Simulation summary

| compound | method | remark | static relative permittivity εr |
|---|---|---|---|
| Sn26.8In5.8Si1.7O65.7 glass | r²SCAN | a learned potential made the glass | 14.0 |
| amorphous In81Ga19 oxide | r²SCAN | a learned potential made the glass | 15.9 |
| IGZO glass (Zn:In:Ga = 43:30:27) | r²SCAN | a learned potential made the glass | 13.9 |
| Zr14Ti10Hf9.3O66.7 glass | r²SCAN | a learned potential made the glass | 22.2 |
| Hf29.3Zr2.3Si1.7O66.7 glass | r²SCAN | a learned potential made the glass | 18.4 |
| amorphous Nb67La33 oxide | r²SCAN | a learned potential made the glass | 23.7 |
| amorphous Ta65Al27Hf8 oxide | r²SCAN | a learned potential made the glass | 15.0 |
| Si20.5La13.6Al1.8O64.1 glass | r²SCAN | a learned potential made the glass | 11.8 |
| Zr19.9Hf15.6O51.6N12.9 glass | r²SCAN | a learned potential made the glass | 24.7 |
| B0.135C0.757N0.108:H glass (26 at.% H, mass density 2.918 g cm⁻³) | r²SCAN | a learned potential made the glass | 7.61 |
| Al15.1Hf13.1Ba11.5O60.3 glass | r²SCAN | a learned potential made the glass | 12.9 |
| Si25.2Al6.6B3.1O65 glass | r²SCAN | a learned potential made the glass | 4.24 |
| amorphous Si71B29 oxynitride with 30% N | r²SCAN | a learned potential made the glass | 4.66 |
| ITZO glass (In:Sn:Zn = 60:21:19) | r²SCAN | a learned potential made the glass | 15.2 |
| Al24La16O60 glass | r²SCAN | a learned potential made the glass | 14.1 |
| La22Zr10.2Al5.7O62 glass | r²SCAN | a learned potential made the glass | 24.4 |
| Al12.8Hf11.7Zr8.3La4.9O54.3N8.1 glass | r²SCAN | a learned potential made the glass | 18.6 |
| amorphous Hf77Al18Si5 oxide | r²SCAN | a learned potential made the glass | 15.6 |
| La18.2Zr14.5Hf3.6O63.6 glass | r²SCAN | a learned potential made the glass | 23.7 |
| amorphous Zn51In36Sn13 oxide | r²SCAN | a learned potential made the glass | 15.0 |
| Zr26.9Ba6Ti2.5O64.7 glass | r²SCAN | a learned potential made the glass | 20.8 |
| Ti19.7Zr7.3Hf6.3O66.7 glass | r²SCAN | a learned potential made the glass | 25.6 |
| amorphous As34Ga27Se39 | r²SCAN | a learned potential made the glass | 12.9 |
| ITO glass (In:Sn = 87:13) | r²SCAN | a learned potential made the glass | 16.5 |
| Si29Ca11.3O40.6N19.1 glass | r²SCAN | a learned potential made the glass | 8.06 |
| amorphous C43B38Si19 at 2.527 g/cm³ | r²SCAN | a learned potential made the glass | 11.3 |
| Si20.4B15.4Al5.8O30.4N28.1 glass | r²SCAN | a learned potential made the glass | 6.14 |
| Hf13.8Ta11.3Ti6.3O68.6 glass | r²SCAN | a learned potential made the glass | 18.6 |
| amorphous Al2O3-SiO2-ZrO2 (molar ratio 62.6:29.3:8.1) | r²SCAN | a learned potential made the glass | 8.46 |
| amorphous Ge31Sb15Te54 | r²SCAN | a learned potential made the glass | 32.5 |
| amorphous Hf88Sr12 oxynitride with 41% N | r²SCAN | a learned potential made the glass | 21.5 |
| Si31.7Ge1.7O66.7 glass | r²SCAN | a learned potential made the glass | 3.63 |